[r2SCAN+rVV10 with HSE06 band edges] Li(110) (Im3̄m)/NiPS₃(001) (C2/m) Schottky contact (remark: this method failed a lab check: a barrier's change between two metals on one substrate): Schottky barrier height for electrons = 0.983 eV, Schottky barrier height for holes = 2.01 eV
[r2SCAN+rVV10 with HSE06 band edges] TiAl(001) (P4/mmm)/CdSiAs₂(110) (I4̄2d) Schottky contact (remark: this method failed a lab check: a barrier's change between two metals on one substrate): Schottky barrier height for electrons = 0.615 eV, Schottky barrier height for holes = 0.838 eV
[r2SCAN+rVV10 with HSE06 band edges] Ti₅Si₄(100) (P4₁2₁2)/RuSb₂(010) (Pnnm) Schottky contact, lattice match 3 (remark: this method failed a lab check: a barrier's change between two metals on one substrate): Schottky barrier height for electrons = -0.0981 eV, Schottky barrier height for holes = 0.620 eV
[r2SCAN+rVV10 with HSE06 band edges] Na(110) on KBr(001) (rock salt structure): Schottky barrier height for electrons = 0.947 eV
[r2SCAN+rVV10 with HSE06 band edges] monolayer WSe₂/NbC(100) (remark: this method failed a lab check: a barrier's change between two contacts, against spectra): Schottky barrier height for electrons = 0.361 eV, Schottky barrier height for holes = 1.39 eV
[r2SCAN+rVV10 with HSE06 band edges] TiB₂(0001) (P6/mmm)/Ca₂Pt₃O₈(0001) (R3̄m) Schottky contact (remark: this method failed a lab check: a barrier's change between two metals on one substrate): Schottky barrier height for electrons = 1.63 eV, Schottky barrier height for holes = 1.33 eV
[r2SCAN+rVV10 with HSE06 band edges] P4/mbm Mo3B2(201) on Pnma ThSe2(101) (remark: this method failed a lab check: a barrier's change between two metals on one substrate): Schottky barrier height for electrons = -0.0498 eV, Schottky barrier height for holes = 1.10 eV
[r2SCAN+rVV10 with HSE06 band edges] LaSe(100) (Fm3̄m)/TiPtSn(100) (F4̄3m) Schottky contact (remark: this method failed a lab check: a barrier's change between two metals on one substrate): Schottky barrier height for electrons = 0.643 eV, Schottky barrier height for holes = 0.562 eV
[r2SCAN+rVV10 with HSE06 band edges] HfSiS(001) (P4/nmm)/LiC(011) (Immm) Schottky contact (remark: this method failed a lab check: a barrier's change between two metals on one substrate): Schottky barrier height for electrons = 2.70 eV, Schottky barrier height for holes = 1.94 eV
[r2SCAN+rVV10 with HSE06 band edges] NbAs(101) (I4₁md)/BaS(100) (Fm3̄m) Schottky contact, lattice match 2 (remark: this method failed a lab check: a barrier's change between two metals on one substrate): Schottky barrier height for electrons = 0.159 eV, Schottky barrier height for holes = 2.91 eV
[r2SCAN+rVV10 with HSE06 band edges] Be(0001) (P6₃/mmc)/LaAlO₃(110) (Pm3̄m) Schottky contact, lattice match 2 (remark: this method failed a lab check: a barrier's change between two metals on one substrate): Schottky barrier height for electrons = 0.541 eV, Schottky barrier height for holes = 4.33 eV
[r2SCAN+rVV10 with HSE06 band edges] Ni₃Sn₄(201̄) (C2/m)/AgScSe₂(0001) (P3̄m1) Schottky contact (remark: this method failed a lab check: a barrier's change between two metals on one substrate): Schottky barrier height for electrons = 0.837 eV, Schottky barrier height for holes = 0.513 eV
[r2SCAN+rVV10 with HSE06 band edges] Au(100) (Fm3̄m)/LaSF(001) (P4/nmm) Schottky contact, lattice match 2 (remark: this method failed a lab check: a barrier's change between two metals on one substrate): Schottky barrier height for electrons = 0.0555 eV, Schottky barrier height for holes = 2.30 eV
[r2SCAN+rVV10 with HSE06 band edges] Ta₄AlC₃(0001) (P6₃/mmc)/Mg₂Si(111) (Fm3̄m) Schottky contact (remark: this method failed a lab check: a barrier's change between two metals on one substrate): Schottky barrier height for electrons = 0.00996 eV, Schottky barrier height for holes = 0.528 eV
[r2SCAN+rVV10 with HSE06 band edges] Fm-3m HfB12(110) on P21/c TaON(100), fit 2 (remark: this method failed a lab check: a barrier's change between two metals on one substrate): Schottky barrier height for electrons = 0.329 eV, Schottky barrier height for holes = 2.75 eV
[r2SCAN+rVV10 with HSE06 band edges] Co(0001) (P6₃/mmc)/InSb(111)A (F4̄3m) Schottky contact (remark: this method failed a lab check: a barrier's change between two metals on one substrate): Schottky barrier height for electrons = -0.0538 eV, Schottky barrier height for holes = 0.143 eV
[r2SCAN+rVV10 with HSE06 band edges] Mo₅Si₃(110) (I4/mcm)/PrCuS₂(001) (P2₁/c) Schottky contact (remark: this method failed a lab check: a barrier's change between two metals on one substrate; 4f levels left out): Schottky barrier height for electrons = 0.940 eV, Schottky barrier height for holes = 1.12 eV
[r2SCAN+rVV10 with HSE06 band edges] monolayer MoSSe (Se side down)/Sc(101̄0) (remark: the sheet didn't stay whole; this method failed a lab check: a barrier's change between two contacts, against spectra): Schottky barrier height for electrons = 1.12 eV, Schottky barrier height for holes = 0.824 eV
[r2SCAN+rVV10 with HSE06 band edges] Fm-3m Yb(110) on P42/mnm MgF2(110) (remark: this method failed a lab check: a barrier's change between two metals on one substrate): Schottky barrier height for electrons = 1.56 eV, Schottky barrier height for holes = 8.07 eV
[r2SCAN+rVV10 with HSE06 band edges] monolayer phosphorene/Pd(111) (remark: the sheet didn't stay whole; this method failed a lab check: a barrier's change between two contacts, against spectra): Schottky barrier height for electrons = 0.489 eV, Schottky barrier height for holes = 1.03 eV
[r2SCAN with HSE06 band edges] Gd deposited on Ga₂AsSb(001) (remark: this method failed a lab check: a barrier's change between two contacts on one III–V crystal; this method failed a lab check: a barrier's change between two nitrides or other such compounds on Si or Ge; 4f levels left out): Schottky barrier height for electrons = -0.131 eV, Schottky barrier height for holes = 0.543 eV
[r2SCAN+rVV10 with HSE06 band edges] ThTe(110) (Pm3̄m)/CuAlO₂(011̄2) (R3̄m) Schottky contact (remark: this method failed a lab check: a barrier's change between two metals on one substrate): Schottky barrier height for electrons = 0.853 eV, Schottky barrier height for holes = 2.64 eV
[r2SCAN+rVV10 with HSE06 band edges] NbB(010) (Cmcm)/InBr(010) (Cmcm) Schottky contact (remark: this method failed a lab check: a barrier's change between two metals on one substrate): Schottky barrier height for electrons = -0.262 eV, Schottky barrier height for holes = 1.57 eV
[r2SCAN+rVV10 with HSE06 band edges] Pt(111) (Fm3̄m)/GdNbO₄(110) (C2/c) Schottky contact (remark: this method failed a lab check: a barrier's change between two metals on one substrate; 4f levels left out): Schottky barrier height for electrons = 2.89 eV, Schottky barrier height for holes = 2.29 eV